1. Rh3Cu2 (R-3m): PBEsol+DMFT largest paramagnetic-state d-shell local moment at long times 0.157 μB, maximum equal-time d-shell moment 1.301 μB, quasiparticle mass enhancement 1/Z 1.206
2. SnZrTi2O8 (P422): PBEsol+DMFT largest paramagnetic-state d-shell local moment at long times 0.000 μB, maximum equal-time d-shell moment 1.171 μB
3. Ta2Cr2AlC3 (P6_3/mmc), under biaxial strain of +0.5% in the (0001) plane: PBEsol+DMFT largest paramagnetic-state d-shell local moment at long times 0.624 μB, maximum equal-time d-shell moment 2.028 μB, quasiparticle mass enhancement 1/Z 1.597
4. VSn3S7Se (P3m1), under biaxial strain of -2% in the (0001) plane: PBEsol+DMFT largest paramagnetic-state d-shell local moment at long times 1.161 μB, maximum equal-time d-shell moment 1.985 μB, quasiparticle mass enhancement 1/Z 2.071
5. RuCo5Cu2 (Immm): PBEsol+DMFT largest paramagnetic-state d-shell local moment at long times 0.967 μB, maximum equal-time d-shell moment 1.670 μB, quasiparticle mass enhancement 1/Z 2.517
6. MnFeCo6 (I4/mmm): PBEsol+DMFT largest paramagnetic-state d-shell local moment at long times 1.426 μB, maximum equal-time d-shell moment 2.492 μB, quasiparticle mass enhancement 1/Z 2.103
7. KFeAlH6 (P312), using the KOsAlH6 cell parameters: PBEsol+DMFT largest paramagnetic-state d-shell local moment at long times 0.000 μB, maximum equal-time d-shell moment 1.290 μB
8. Ti2Ru3Ni2Al3 (P4mm): PBEsol+DMFT largest paramagnetic-state d-shell local moment at long times 0.071 μB, maximum equal-time d-shell moment 1.575 μB, quasiparticle mass enhancement 1/Z 1.154
9. HfTi3C2N2 (R-3m): PBEsol+DMFT largest paramagnetic-state d-shell local moment at long times 0.112 μB, maximum equal-time d-shell moment 1.470 μB, quasiparticle mass enhancement 1/Z 1.131
10. Pb2NiF6 (P-3m1): PBEsol+DMFT largest paramagnetic-state d-shell local moment at long times 1.924 μB, maximum equal-time d-shell moment 1.944 μB
11. Ba3NbFe2S9 (P-3m1), at p = 0.5 GPa: PBEsol+DMFT largest paramagnetic-state d-shell local moment at long times 2.846 μB, maximum equal-time d-shell moment 3.040 μB
12. MnCoGe (Pnma), shear strain of +3.38% between the [100] and [001] directions: PBEsol+DMFT largest paramagnetic-state d-shell local moment at long times 3.005 μB, maximum equal-time d-shell moment 3.278 μB